Computed values

* brookite TiO2: r²SCAN average phonon frequency of the Ti atoms 294 cm^-1, average phonon frequency of the O atoms 440 cm^-1
* Sr6CaZr(BO3)6 (space group R-3, #148): r²SCAN average phonon frequency of the Sr atoms 130 cm^-1, average phonon frequency of the Ca atoms 224 cm^-1, average phonon frequency of the Zr atoms 239 cm^-1, average phonon frequency of the B atoms 895 cm^-1, average phonon frequency of the O atoms 460 cm^-1
* CaYbH2Cl2 (space group P4mm, #99): r²SCAN average phonon frequency of the Ca atoms 181 cm^-1, average phonon frequency of the Yb atoms 86 cm^-1, average phonon frequency of the H atoms 959 cm^-1, average phonon frequency of the Cl atoms 168 cm^-1
* C2H4N8O2Zn (space group C2/c, #15): r2SCAN+rVV10 average phonon frequency of the Zn atoms 157 cm^-1, average phonon frequency of the C atoms 965 cm^-1, average phonon frequency of the O atoms 399 cm^-1, average phonon frequency of the N atoms 729 cm^-1, average phonon frequency of the H atoms 1674 cm^-1
* NH3 (space group P213): r2SCAN+rVV10 average phonon frequency of the N atoms 463 cm^-1, average phonon frequency of the H atoms 1688 cm^-1
* Rb2CuBr3 (space group Pnma, #62): r2SCAN+rVV10 average phonon frequency of the Rb atoms 77 cm^-1, average phonon frequency of the Cu atoms 92 cm^-1, average phonon frequency of the Br atoms 94 cm^-1
* HgIn (space group R-3m, #166): r²SCAN average phonon frequency of the Hg atoms 51 cm^-1, average phonon frequency of the In atoms 68 cm^-1
* Sr4MgSi2N6 (space group Fddd, #70): r²SCAN average phonon frequency of the Sr atoms 134 cm^-1, average phonon frequency of the Mg atoms 307 cm^-1, average phonon frequency of the Si atoms 510 cm^-1, average phonon frequency of the N atoms 488 cm^-1
* AgRh2F12 (space group P-1): r2SCAN+rVV10 average phonon frequency of the Ag atoms 133 cm^-1, average phonon frequency of the Rh atoms 280 cm^-1, average phonon frequency of the F atoms 313 cm^-1
* Ba2AlNbO6 (space group Fm-3m): r²SCAN average phonon frequency of the Ba atoms 128 cm^-1, average phonon frequency of the Al atoms 341 cm^-1, average phonon frequency of the Nb atoms 259 cm^-1, average phonon frequency of the O atoms 415 cm^-1
* BaPdWO6 (space group P312, #149): r²SCAN average phonon frequency of the Ba atoms 89 cm^-1, average phonon frequency of the Pd atoms 254 cm^-1, average phonon frequency of the W atoms 171 cm^-1, average phonon frequency of the O atoms 444 cm^-1
* RuO2F (space group Pnna, #52): r²SCAN average phonon frequency of the Ru atoms 250 cm^-1, average phonon frequency of the O atoms 456 cm^-1, average phonon frequency of the F atoms 303 cm^-1